* a free-standing (112) film of 8 cation layers cut from tetragonal (P42/nmc) ZrO2, indexed on a 3.6 × 3.6 × 5.2 Å cell, with 3 × (O replaced by 2 F) on each face per 37 Å² cell: r2SCAN+rVV10 (remark: not checked against measurements) polymorph energy of the bulk from which the slab was cut, measured from the monoclinic (P21/c) bulk 60.9 meV per cation
* vacuum-separated HfO₂ (011) slab containing 12 cation planes and constructed from the non-centrosymmetric orthorhombic structure (space group Pca2_1), polar axis ∥ c, adsorbate-free: LDA on r2SCAN+rVV10 geometries (remark: not checked against measurements) polymorph energy of the bulk from which the slab was cut, measured from the monoclinic (P21/c) bulk 48.6 meV per cation
* vacuum-separated Hf₀.₅Zr₀.₅O₂ (011) slab containing 8 cation planes and constructed from the non-centrosymmetric orthorhombic structure (space group Pca2_1), polar c axis, alternating Hf/Zr planes, 3 × (O → 2 F) per 37 Å² surface cell on each side: LDA on r2SCAN+rVV10 geometries (remark: not checked against measurements) polymorph energy of the bulk from which the slab was cut, measured from the monoclinic (P21/c) bulk 43.3 meV per cation, vacuum level difference between the polar faces (positive minus negative) -1.09 eV